When the (11-20) facet of V4AuCuC2 [P-6m2, no. 187] (5.8 Å thick layer) is calculated with PBEsol, the surface energy is 2.83 J/m2.
We ran PBEsol on Hf3Ti3GeSi2 [P-62m, no. 189] and found that its volume is 16.9 Å³/atom.
When a substitutional Ge impurity at the Sb site (GeSb) in In3P2Sb [P21, no. 4] (substituted fraction x = 1/4) is calculated with vdW-DF2 (remark: doubtful: it includes the strain energy of another functional's geometry), the substitution energy is 0.51 eV.
We ran r²SCAN on a neutral Ba vacancy in Ba2LaNbO6 [P21/c] (40-atom cell) (remark: doubtful) and found that its net spin moment of the cell is 2 μB.
We ran vdW-DF-cx on an atomically thin sheet of cadmium chloride [R-3m, no. 166] (layer count 5) and found that its ionization potential is 7.98 eV.
We ran MEAM (force field) on the (311) facet of L12 Fe3Pt [Pm-3m, no. 221] (4.4 Å thick layer) and found that its surface energy is 2.69 J/m2.
We ran rVV10 on 4H-cadmium bromide and found that its hole mass (harmonic mean over directions) is 3.106 m_e.
We ran r²SCAN on the (010) facet of ScTiGe4 [Amm2, no. 38] (5.6 Å thick layer) and found that its work function is 4.37 eV.
We ran PBEsol on a neutral At vacancy defect (VAt) in Sr2CuO2At [R-3m, no. 166] (42-atom cell, chemical potentials of the pure elements) and found that its formation energy is 3.10 eV.
When the (110) surface of FeCoPt4Ni4 [P4mm] (7.5 Å film) is calculated with EAM (force field), the surface energy is 2.38 J/m2.
We ran HSE06 on the (110) facet of Zr8C3N2 [C2/m, no. 12] (5.6 Å thick layer) and found that its computed band gap is 0.00 eV.
We ran r²SCAN on a neutral Ag antisite on the Mg site (AgMg) in Mg2Sc3Ag3 [P-1, no. 2] (periodic cell with 32 atoms) and found that its density of states within about 0.4 eV of the Fermi level is 0.745 states/eV per atom.